DFT results

When a K6Si10O23(120) slab (space group Amm2, orthorhombic) is calculated with r2SCAN, the surface energy is 1.15 J/m².
When a C5N4(121) slab (space group I-4, tetragonal) is calculated with r2SCAN (remark: may be polar), the surface energy is 2.47 J/m².
We ran r2SCAN on a RePO5(110) slab (space group C2/c, monoclinic) and found that its surface energy is 0.80 J/m².
When the (10-13) surface of Gd3Ni7B2 (space group P63/mmc) is calculated with r2SCAN, the surface energy is 1.73 J/m².
We ran r2SCAN on an OsScHo(101) slab (space group Pnma, orthorhombic) and found that its surface energy is 1.29 J/m².
We ran r2SCAN on a Ni9Mg2La(11-26) slab (space group R-3m, rhombohedral) and found that its surface energy is 1.74 J/m².
We ran r2SCAN on the (001) surface of ZnAs (space group Pbca) and found that its surface energy is 0.54 J/m².
When a Nb6Mg3O11(0001) slab (space group P-3m1, trigonal) is calculated with r2SCAN, the surface energy is 1.62 J/m².